{"formula": "hexagonal intermetallic NbRh3", "sg": "P6_3/mmc, hexagonal", "xc": "r2SCAN + Boltzmann transport with electron-phonon scattering", "remark": "this method missed its lab check", "phonon-limited electrical resistivity along a at 295 K [μΩ-cm]": 11.1, "c-axis phonon-limited resistivity at 295 K [μΩ-cm]": 10.1, "phonon-limited ρ (295 K, from direction-averaged σ) [μΩ-cm]": 10.8, "electron mean free path λ at 295 K, from the ρλ product and the phonon-limited resistivity [nm]": 8.61}
{"formula": "ScPd", "sg": "Pm-3m", "xc": "PBEsol + Boltzmann transport", "remark": "the same calculation in r2SCAN missed its lab check", "phonon-limited electrical resistivity at 295 K [μΩ-cm]": 11.6, "phonon-limited electrical resistivity at 373 K [μΩ-cm]": 14.7, "phonon-limited electrical resistivity at 673 K [μΩ-cm]": 25.6}
{"formula": "cubic lithium rhodium germanide LiRh2Ge", "sg": "Fm-3m, cubic", "xc": "r2SCAN + Boltzmann transport with electron-phonon scattering", "remark": "this method missed its lab check", "phonon-limited electrical resistivity at 295 K [μΩ-cm]": 3.44, "electron mean free path λ at 295 K, from the ρλ product and the phonon-limited resistivity [nm]": 31.9}
{"formula": "hexagonal intermetallic LaCu2", "sg": "P6/mmm, hexagonal", "xc": "PBEsol + Boltzmann transport", "remark": "the same calculation in r2SCAN missed its lab check", "phonon-limited electrical resistivity along a at 295 K [μΩ-cm]": 15.0, "c-axis phonon-limited resistivity at 295 K [μΩ-cm]": 26.0, "ρ_ph,avg at 295 K (average over directions) [μΩ-cm]": 17.5}
{"formula": "C15 ZrMo2", "sg": "Fd-3m", "xc": "r2SCAN with spin–orbit coupling + Boltzmann transport", "remark": "the same calculation in r2SCAN missed its lab check", "phonon-limited electrical resistivity at 295 K [μΩ-cm]": 12.9, "phonon-limited electrical resistivity at 373 K [μΩ-cm]": 16.7, "phonon-limited electrical resistivity at 673 K [μΩ-cm]": 31.2}
{"formula": "PdBi", "sg": "P63/mmc", "xc": "PBEsol + Boltzmann transport with electron-phonon scattering", "remark": "the same calculation in r2SCAN missed its lab check", "phonon-limited electrical resistivity along a at 295 K [μΩ-cm]": 10.3, "c-axis phonon-limited resistivity at 295 K [μΩ-cm]": 13.3, "phonon-limited ρ (295 K, from direction-averaged σ) [μΩ-cm]": 11.1, "electron mean free path λ at 295 K, from the ρλ product and the phonon-limited resistivity [nm]": 8.79}
{"formula": "tetragonal intermetallic RuAl2", "sg": "I4/mmm, tetragonal", "xc": "RPBE + Boltzmann transport with electron-phonon scattering", "remark": "the same calculation in r2SCAN missed its lab check; it has a gap, or nearly one, in some functional, so may be no metal", "phonon-limited electrical resistivity along a at 295 K [μΩ-cm]": 60.5, "c-axis phonon-limited resistivity at 295 K [μΩ-cm]": 30.2, "phonon-limited ρ (295 K, from direction-averaged σ) [μΩ-cm]": 45.4, "electron mean free path λ at 295 K, from the ρλ product and the phonon-limited resistivity [nm]": 33.4}
{"formula": "cubic Rh", "sg": "Fm-3m, cubic", "xc": "RPBE + Boltzmann transport", "phonon-limited electrical resistivity at 295 K [μΩ-cm]": 4.96, "phonon-limited electrical resistivity at 373 K [μΩ-cm]": 6.40, "phonon-limited electrical resistivity at 673 K [μΩ-cm]": 11.9}
{"formula": "B19 AuCd", "sg": "Pmma, orthorhombic", "xc": "r2SCAN with spin–orbit coupling + Boltzmann transport", "remark": "the same calculation in r2SCAN missed its lab check", "phonon-limited electrical resistivity along a at 295 K [μΩ-cm]": 8.35, "phonon-limited electrical resistivity along b at 295 K [μΩ-cm]": 10.4, "c-axis phonon-limited resistivity at 295 K [μΩ-cm]": 10.2, "ρ_ph,avg at 295 K (average over directions) [μΩ-cm]": 9.53}
{"formula": "TiAl3-type HfGa3", "xc": "r2SCAN with spin–orbit coupling + Boltzmann transport", "remark": "the same calculation in r2SCAN missed its lab check", "phonon-limited electrical resistivity along a at 295 K [μΩ-cm]": 11.2, "c-axis phonon-limited resistivity at 295 K [μΩ-cm]": 12.5, "ρ_ph,avg at 295 K (average over directions) [μΩ-cm]": 11.6}
{"formula": "cubic lithium platinum antimonide Li2PtSb", "sg": "F-43m, cubic", "xc": "PBEsol + Boltzmann transport with electron-phonon scattering", "remark": "the same calculation in r2SCAN missed its lab check", "phonon-limited electrical resistivity at 295 K [μΩ-cm]": 16.0, "electron mean free path λ at 295 K, from the ρλ product and the phonon-limited resistivity [nm]": 7.17}
{"formula": "NaTl-type LiGa", "xc": "PBEsol + Boltzmann transport with electron-phonon scattering", "remark": "the same calculation in r2SCAN missed its lab check", "phonon-limited electrical resistivity at 295 K [μΩ-cm]": 36.4, "electron mean free path λ at 295 K, from the ρλ product and the phonon-limited resistivity [nm]": 11.5}
{"formula": "AuCu3-type ScIn3", "sg": "Pm-3m, cubic", "xc": "RPBE + Boltzmann transport with electron-phonon scattering", "remark": "the same calculation in r2SCAN missed its lab check", "phonon-limited electrical resistivity at 295 K [μΩ-cm]": 17.5, "electron mean free path λ at 295 K, from the ρλ product and the phonon-limited resistivity [nm]": 6.39}
{"formula": "La2CCl", "sg": "R-3m", "xc": "PBEsol + Boltzmann transport with electron-phonon scattering", "remark": "the same calculation in r2SCAN missed its lab check", "phonon-limited electrical resistivity along a at 295 K [μΩ-cm]": 25.7, "c-axis phonon-limited resistivity at 295 K [μΩ-cm]": 111, "phonon-limited ρ (295 K, from direction-averaged σ) [μΩ-cm]": 34.5, "electron mean free path λ at 295 K, from the ρλ product and the phonon-limited resistivity [nm]": 5.89}
{"formula": "LiIrIn2", "sg": "Fm-3m", "xc": "r2SCAN with spin–orbit coupling + Boltzmann transport", "remark": "the same calculation in r2SCAN missed its lab check", "phonon-limited electrical resistivity at 295 K [μΩ-cm]": 10.5, "phonon-limited electrical resistivity at 373 K [μΩ-cm]": 13.4, "phonon-limited electrical resistivity at 673 K [μΩ-cm]": 24.5}
{"formula": "cubic intermetallic Li2PdIn", "sg": "F-43m, cubic", "xc": "RPBE + Boltzmann transport", "remark": "the same calculation in r2SCAN missed its lab check", "phonon-limited electrical resistivity at 295 K [μΩ-cm]": 9.56, "phonon-limited electrical resistivity at 373 K [μΩ-cm]": 12.3, "phonon-limited electrical resistivity at 673 K [μΩ-cm]": 22.7}
{"formula": "IrSb", "sg": "P63/mmc", "xc": "r2SCAN + Boltzmann transport with electron-phonon scattering", "remark": "this method missed its lab check; the lattice has imaginary phonons at 295 K in one or more functionals", "phonon-limited electrical resistivity along a at 295 K [μΩ-cm]": 20.4, "c-axis phonon-limited resistivity at 295 K [μΩ-cm]": 29.3, "phonon-limited ρ (295 K, from direction-averaged σ) [μΩ-cm]": 22.7, "electron mean free path λ at 295 K, from the ρλ product and the phonon-limited resistivity [nm]": 4.30}
{"formula": "AlB2-type ScB2", "xc": "PBEsol + Boltzmann transport with electron-phonon scattering", "remark": "the same calculation in r2SCAN missed its lab check", "phonon-limited electrical resistivity along a at 295 K [μΩ-cm]": 7.06, "c-axis phonon-limited resistivity at 295 K [μΩ-cm]": 8.19, "phonon-limited ρ (295 K, from direction-averaged σ) [μΩ-cm]": 7.40, "electron mean free path λ at 295 K, from the ρλ product and the phonon-limited resistivity [nm]": 13.1}
{"formula": "HfCo2Si2", "sg": "I4/mmm", "xc": "r2SCAN + Boltzmann transport", "remark": "this method missed its lab check", "phonon-limited electrical resistivity along a at 295 K [μΩ-cm]": 17.9, "c-axis phonon-limited resistivity at 295 K [μΩ-cm]": 7.38, "ρ_ph,avg at 295 K (average over directions) [μΩ-cm]": 12.2}
{"formula": "hexagonal intermetallic CaZn5", "sg": "P6/mmm, hexagonal", "xc": "r2SCAN + Boltzmann transport", "remark": "this method missed its lab check", "phonon-limited electrical resistivity along a at 295 K [μΩ-cm]": 14.2, "c-axis phonon-limited resistivity at 295 K [μΩ-cm]": 9.25, "ρ_ph,avg at 295 K (average over directions) [μΩ-cm]": 12.0}
{"formula": "Mo", "sg": "Im-3m", "xc": "r2SCAN + Boltzmann transport with electron-phonon scattering", "phonon-limited electrical resistivity at 295 K [μΩ-cm]": 5.30, "electron mean free path λ at 295 K, from the ρλ product and the phonon-limited resistivity [nm]": 11.8}
{"formula": "Li3Pb", "sg": "Fm-3m", "xc": "PBEsol + Boltzmann transport with electron-phonon scattering", "remark": "the same calculation in r2SCAN missed its lab check", "phonon-limited electrical resistivity at 295 K [μΩ-cm]": 14.7, "electron mean free path λ at 295 K, from the ρλ product and the phonon-limited resistivity [nm]": 8.58}
{"formula": "tetragonal intermetallic Ru2Al3", "sg": "I4/mmm, tetragonal", "xc": "r2SCAN with spin–orbit coupling + Boltzmann transport", "remark": "the same calculation in r2SCAN missed its lab check", "phonon-limited electrical resistivity along a at 295 K [μΩ-cm]": 6.63, "c-axis phonon-limited resistivity at 295 K [μΩ-cm]": 22.6, "ρ_ph,avg at 295 K (average over directions) [μΩ-cm]": 8.67}
{"formula": "hexagonal titanium sulfide TiS", "sg": "P-6m2, hexagonal", "xc": "r2SCAN + Boltzmann transport with electron-phonon scattering", "remark": "this method missed its lab check", "phonon-limited electrical resistivity along a at 295 K [μΩ-cm]": 36.3, "c-axis phonon-limited resistivity at 295 K [μΩ-cm]": 22.5, "phonon-limited ρ (295 K, from direction-averaged σ) [μΩ-cm]": 30.1, "electron mean free path λ at 295 K, from the ρλ product and the phonon-limited resistivity [nm]": 28.5}